First-principles data

With DFT (PBEsol), we obtain for MnRhPt6 (I4/mmm) a volume of 14.6 Å³ per atom. Calculations on orthorhombic Cr5Ni (Cmmm) with rMS-RPBEl (remark: doubtful) yield a net magnetic moment of 0.60 μB per atom. With MACE-MPA-0 (machine-learned potential), we obtain for monoclinic NaO2Cl (C2/c) a volume of 15.9 Å³ per atom. With PET-MAD-S 1.6 (machine-learned potential), we obtain for orthorhombic CaHgGe (Pnma) a lowest optical phonon at the zone centre (negative if imaginary) of 28.92 cm⁻¹.